First-principles data

## BiOCl/Bi$_{2}$Te$_{2}$S vdW heterojunction
HSE06 with r2SCAN's spin-orbit shift results
calculated upper sheet's gap: 3.51 eV

## BiTeCl/Bi$_{2}$Te$_{2}$Se vdW heterojunction
HSE06 with r2SCAN's spin-orbit shift results
calculated upper sheet's gap: 1.54 eV